crystal & symmetry & case & functional & remark & result \\
\hline
orthorhombic Zn2ZrGe2 (100) & Cmcm & film thickness 7.6 Å & r2SCAN+D3(BJ)-ATM & - & D(E) averaged from about 0.2 eV below to about 0.2 eV above E_F 0.406 states/eV per atom \\
β-magnesium molybdate & C2/m & - & DFT-r2SCAN & - & a-axis length 10.29 Å; lattice parameter b 9.277 Å; c-axis lattice parameter 7.041 Å; β (conventional cell) 107.1 deg \\
Ta5Sn & - & (010) film, approximately 14 Å thick, {110} in cubic notation, with niobium replacing the outermost tantalum & DFT-r2SCAN & - & WF 4.74 eV \\
trigonal HfTi3Si2C6 & P3m1 & tantalum-on-hafnium substitution (TaHf), 1 of 4 replaced & DD-RSH-CAM & doubtful: the k-mesh, or the interpolation on it, may be too coarse & computed maximum bandgap in the neighbourhood of the Fermi energy 0.985 eV \\